Computed values

Crystal & Symmetry & Case & Functional & Minimum interatomic distance r$_{min}$ for Sn-Sn pairs [angstrom] & Minimum interatomic distance r$_{min}$ for Sn-Ti pairs [angstrom] & Minimum interatomic distance r$_{min}$ for Sn-Si pairs [angstrom] & Minimum interatomic distance r$_{min}$ for Ti-Ti pairs [angstrom] & Minimum interatomic distance r$_{min}$ for Ti-Si pairs [angstrom] & Minimum interatomic distance r$_{min}$ for Si-Si pairs [angstrom] \\
\hline
TiSi2 & Fddd & randomly placed Sn atoms on Si sites, 11.9 per 100 lattice sites, or 18% of the Si sites & DFT (PBEsol) & 2.73 & 2.59 & 2.58 & 3.02 & 2.48 & 2.42 \\